Calculated properties

SSe3TaW (No. 156), neutral sulfur self-interstitial, 24-atom simulation cell, with respect to the elemental phases / LDA (remark: doubtful: it includes the strain energy of another functional's geometry) / ΔEf: 0.79 eV
In2GaAs2Sb (Imm2) / PBE / lattice parameter a: 4.378 Å / lattice constant b: 13.07 Å / lattice constant c: 6.196 Å / D_calc: 5.348 g/cm^3 / average nearest-neighbor distance: 2.592 Å / minimum distance between any two atoms: 2.507 Å